an isolated slab of 6 cation layers cleaved from bulk brookite TiO2 parallel to (100) (indexing cell: 9.2 × 5.4 × 5.1 Å, adsorbates: none) was studied in PBEsol on r²SCAN+rVV10 geometries (remark: not checked against measurements; these methods wrongly put other TiO2 phases below rutile), where its excess energy over the rutile-type (P42/mnm) bulk crystal equals 250.6 meV per cation and its relative energy of the corresponding bulk phase (bulk rutile, P42/mnm, taken as zero) equals -41.9 meV per cation.